{"formula": "ZnMg₂O₃", "sg": "P3̄m1, trigonal", "case": "+2.4% biaxial strain in the (0001) plane", "xc": "GGA-PBEsol", "calculated E_g [eV]": 2.78}